First-principles data

Compound  Space group  System  Functional  Result
PbI$_2$  R3m  $\mathrm{H_{i}}$  the study of a defect in DD-RSH-CAM (on r²SCAN+rVV10's structures)  DD-RSH-CAM donor transition level below the conduction band minimum 1.95 eV; defect acceptor level above the VBM (DD-RSH-CAM) 1.37 eV; DD-RSH-CAM energy separation between the deepest defect level and the nearer of the VBM and CBM 1.37 eV
10 nm layer of Ga$_{19}$In$_{17}$N$_{36}$:Ca  -  -  HSE06 configuration-coordinate curves, with band edges from PBE+U shifted to HSE06  activation energy for electron capture 0.256 eV